{"formula": "α-quartz SiO2", "sg": "P3221", "case": "Al on Si's site next to F on O's site, charge -1, spin 1/2, about C1 symmetry", "xc": "r2SCAN on HSE06 geometries", "remark": "this charge is never the stable one", "net spin on all the Al atoms [electrons]": 0.04, "net spin on all the F atoms [electrons]": 0.14, "net spin on all the O atoms [electrons]": 0.26, "net spin on all the Si atoms [electrons]": 0.56}
{"formula": "wurtzite AlN", "case": "v_{N}, net charge 0, electron spin 1/2, roughly Cs local symmetry", "xc": "HSE", "net spin on all the Al atoms [electrons]": 0.72, "net spin on all the N atoms [electrons]": 0.28}
{"formula": "rutile GeO2", "sg": "P42/mnm", "case": "Al on Ge's site, charge 0, spin 1/2, about Cs symmetry", "xc": "PBEsol on HSE06 geometries", "net spin on all the Al atoms [electrons]": 0.00, "net spin on all the Ge atoms [electrons]": -0.03, "net spin on all the O atoms [electrons]": 1.04}
{"formula": "α-Al2O3", "case": "v_{Al}, charge state -1, total spin 1, approximate point group C1", "xc": "PBEsol on HSE06 geometries", "net spin on all the Al atoms [electrons]": -0.01, "net spin on all the O atoms [electrons]": 2.01}
{"formula": "monoclinic HfO2", "sg": "P21/c", "case": "Al on Hf's site next to interstitial H, charge +1, spin 1/2, about C1 symmetry", "xc": "DD-PBE0 on HSE06 geometries", "remark": "a lower, rearranged state exists", "net spin on all the Al atoms [electrons]": 0.00, "net spin on all the H atoms [electrons]": 0.00, "net spin on all the Hf atoms [electrons]": -0.03, "net spin on all the O atoms [electrons]": 1.03}
{"formula": "hexagonal La2O3", "sg": "P-3m1", "case": "Al on La's site, charge -1, spin 1/2, about Cs symmetry", "xc": "DD-PBE0 on HSE06 geometries", "remark": "the cell is far too small for this state", "net spin on all the Al atoms [electrons]": 0.00, "net spin on all the La atoms [electrons]": 0.54, "net spin on all the O atoms [electrons]": 0.46}
{"formula": "diamond cubic Si", "sg": "Fd-3m, cubic", "case": "(Al_{Si} + v_{Si}) complex, -2 charge state, S = 1/2, approximate C2h symmetry", "xc": "HSE", "net spin on all the Al atoms [electrons]": 0.02, "net spin on all the Si atoms [electrons]": 0.98}
{"formula": "monoclinic HfZrO4 (hafnium zirconium oxide)", "sg": "Pc, monoclinic", "case": "(Al_{Zr} + v_{O}) complex, polar o-phase, (001) planes stacked Hf/Zr/Hf/Zr, q = +2, spin state S = 1/2, O site with a first shell of 2 Hf + 2 Zr at d_avg = 2.19 Å, local symmetry ~C1", "xc": "HSE", "net spin on all the Al atoms [electrons]": -0.01, "net spin on all the Hf atoms [electrons]": -0.01, "net spin on all the O atoms [electrons]": 1.03, "net spin on all the Zr atoms [electrons]": -0.01}